r2SCAN gives La7Ru2Sn2 (Imm2, No. 44) a density of states at the Fermi energy of 0.91 per eV per atom.
r2SCAN gives YAg3In2 (C2/m) a resistivity–mean free path product along the worst axis of 31.0 ×10⁻¹⁶ Ω m².
r2SCAN predicts that YPt8Sb2 (C2/m, No. 12) has a Sb 5p orbital occupancy per atom of 3.2 and a mean energy of the filled antimony 5p states measured from the Fermi level of -5.11 eV.
r²SCAN shifted to the HSE06 gap gives Li6HfZr2N6 (P-31m, No. 162) a lowest photon energy with direct absorption coefficient α_dir ≥ 1 μm⁻¹ of 3.58 eV, a calculated absorption onset relative to the band gap of 0.77 eV, a lowest photon energy with direct absorption coefficient α_dir ≥ 10 μm⁻¹ of 3.69 eV, an optical absorption coefficient for vertical transitions at a wavelength of 589 nm of 0.00 per μm and an ideal solar cell efficiency for a 0.5 μm thick absorber with direct absorption only of 0.7 %.
HSE06 gives Ra2Cu3O4Br2 (I4/mmm, No. 139) a largest sphere-integrated Cu moment magnitude of 0.72 Bohr magnetons.
r2SCAN gives Ti4VCo5 (P4/mmm, No. 123) a Bader volume averaged over Ti sites of 9.8 Å³, a Bader volume averaged over V sites of 10.7 Å³ and a Bader volume averaged over Co sites of 16.2 Å³.
r2SCAN predicts that Ti4Nb3Al (P4/mmm) has a density of states at the Fermi energy of 1.00 per eV per atom.
r²SCAN+rVV10 shifted to the HSE06 gap gives Bi(AsF6)F2 (P21/m) a refractive index in the long-wavelength limit of 1.59, an ε_∞ of 2.52, an optical constant n at 589 nm of 1.60, a Δn(λ → ∞) of 0.026, a birefringence at a wavelength of 589 nm of 0.027 and an Abbe number of 53.
r²SCAN+rVV10 gives Sr3Pu2HfAs6 (C2/m, No. 12) a hole mass along the b-axis of 1.2 m0, a hole effective mass m_h* at 10° from [100] of 1.3 m0 and a hole effective mass at 10° from the normal to the ab plane of 2.1 m0.
r2SCAN gives La2Pt4ZnGa3 (P-4m2, No. 115) an optical dielectric constant (real part, 633 nm) of -5.5 and an imaginary permittivity ε″ at 633 nm of 14.
r2SCAN gives Sc4Pd5Zn (P4/mmm, No. 123) an optical dielectric constant (real part, 633 nm) of -3.4 and an imaginary permittivity ε″ at 633 nm of 8.2.
r²SCAN+rVV10 gives Cs2TaSeBr5 (I4mm, No. 107) a formation enthalpy of -1.53 eV atom⁻¹.
r2SCAN gives ZrTiCuZn (Pma2, No. 28) a cell volume per atom of 16.3 Å³/atom.
r²SCAN+rVV10 predicts that CdIn2Se3S (P1, No. 1) has an energy above the convex hull of 17 meV per atom, an atomization energy per atom of 3.27 eV atom⁻¹ and a calculated density of 5.21 g/cm³.
r2SCAN gives Th3AuC (Cmcm, No. 63) an electric field gradient V_zz at C of 0.22 ×10²¹ V/m² and a C-site field-gradient asymmetry parameter of 0.75.
r²SCAN+U gives ZnIn2CrO6 (P1, No. 1) a site-averaged Cr spin moment (incl. induced contributions) of 2 Bohr magnetons.